DFT results

1. HfZrMo4 (space group F-43m), -3% uniaxial strain along [001]: CHGNet 0.3.0 (machine-learned potential) average volume per atom 18.3 Å3/atom
2. Al2CuNi2Ir (space group P-4m2, tetragonal), in the unit cell of IrPt2CuAl2: GGA-PBEsol (remark: doubtful) average DOS within approximately ±0.2 eV of the Fermi level 0.773 states/eV per atom
3. ordered TiTa0.5Nb0.5Si4 (space group Cm, monoclinic), -0.5% uniaxial strain parallel to [001]: GGA-PBEsol a-axis length 7.057 Å, unit cell dimension b 7.170 Å, lattice parameter c 6.966 Å, mass per unit volume 5.786 g/cc, average nearest-neighbor distance ⟨d_NN⟩ 2.504 Å, shortest center-to-vertex distance in the Si coordination polyhedron 2.412 Å
4. wurtzite cadmium selenide (space group P63mc, hexagonal), -2% uniaxial strain parallel to [0001]: GGA-PBEsol a-axis length 4.324 Å, lattice parameter c 6.872 Å, mass per unit volume 5.713 g/cc, average nearest-neighbor distance ⟨d_NN⟩ 2.623 Å, shortest center-to-vertex distance in the Cd coordination polyhedron 2.623 Å, first-shell Cd bond distance (max.) 2.625 Å [observed: unstrained CdSe (hexagonal, P63mc): density = 5.67 g/cm³; unstrained CdSe (wurtzite, P63mc): a = 4.298, c = 7.016 Å]
5. InGaYN3 (space group P3m1, trigonal): MACE-MPA-0 (machine-learned potential) lowest Γ-point phonon frequency excluding acoustic modes (imaginary reported as negative) 34.78 cm-1
6. ordered Al0.5In1.5O3 (space group R-3, rhombohedral), R3-type order, 12% pairs of dissimilar atoms: LDA ΔE_f -2.26 eV per atom
7. ordered Sn0.25Si0.75O2 (space group C2, monoclinic): SevenNet-l3i5 (machine-learned potential) lowest Γ-point phonon frequency excluding acoustic modes (imaginary reported as negative) 59.59 cm-1
8. cubic Ba2BiTaO6 (space group Fm-3m): GGA-PBE a-axis length 8.675 Å, mass per unit volume 7.739 g/cc, average nearest-neighbor distance ⟨d_NN⟩ 2.250 Å, shortest center-to-vertex distance in the Bi coordination polyhedron 2.335 Å, first-shell Bi bond distance (max.) 2.335 Å